Simulation summary

DFT-r2SCAN predicts that WIrO4 [#65] has a density of states within about 0.2 eV of the Fermi level of 0.240 states/eV per atom.
DFT-PBEsol predicts that the (010) facet of RbAuI3 [#12] (11.8 Å thin film) has an ionization potential of 5.84 eV.
r2SCAN+D3(BJ)-ATM predicts that a sheet of ordered SnS1.5Se0.5 [#8] (2-layer) (remark: doubtful) has a mean electron mass of 0.37 electron masses.
PBE+D3(BJ) predicts that Au3Cu3In2Sn [#156] has an energy of formation of 0.04 eV per atom.
DFT-r2SCAN predicts that neutral C in an interstitial position in NiAl7 [#12] (cell size N_atoms = 32) has a density of states within about 0.4 eV of the Fermi level of 0.325 states/eV per atom.
PET-MAD-S 1.6 (machine-learned potential) predicts that the (10-10) surface of wurtzite InSb [P63mc] (4.0 Å film) has a surface energy of 0.34 J/m².
r2SCAN+rVV10 gives r-boron nitride [#160] a lattice constant a of 2.500 Å, a density of 2.340 g/cm³, a mean distance to the nearest neighbour of 1.444 Å and a mean spacing of the layers of 3.253 Å. In the lab, it shows a = 2.504, c = 10.01 Å (r-BN) and a density of 2.29 g/cm³ (r-BN).
DFT-PBE predicts that the (11-20) facet of ordered Mg0.2Zn0.8Te [#160] (6.6 Å thin film) has a calculated smallest direct gap of 1.866 eV.
PBE+D3 gives a (110) film of indium phosphide (InP) (thickness ≈ 8 Å) an ionization potential of 5.22 eV.
RPBE predicts that neutral interstitial Pd in L12 PdAu3 (Au-rich environment, 32 atoms per supercell) (remark: doubtful: it includes the strain energy of another functional's geometry) has a defect formation energy of 5.27 eV.
DFT-PBE gives a Ga dopant on a Si site (site 2 of 3) in TaSiC2 [#156] (on 1 of 12 sublattice sites) a density of states within about 0.4 eV of the Fermi level of 0.227 states/eV per atom.
PW91 gives Ti3F6Br5Cl [C2] a calculated band gap of 0.57 eV.
DFT-PBE gives a (10-10) film of NbN (about 8 Å thick) a work function of 3.63 eV.
HSE06@PBE predicts that a sheet of As4P3Br3 [#8] (1 monolayer) (remark: doubtful) has an electron affinity of 4.20 eV.
DFT-PBE predicts that GaAlNP [#156] has a lattice constant a of 3.544 Å and a lattice constant c of 5.857 Å.
DFT-PBEsol gives the (11-20) surface of wurtzite CdTe [P63mc] (9.2 Å film) a surface energy of 0.23 J/m².